Crystal & Symmetry & Functional & Mean Bader basin volume (Mo) [Å³] & Mean Bader basin volume (Ni) [Å³] & Mean Bader basin volume (Cu) [Å³] \\
\hline
tetragonal CuNi$_6$Mo$_2$ & P4$_2$/mnm, No. 136 & r2SCAN & 13.0 & 11.2 & 10.9 \\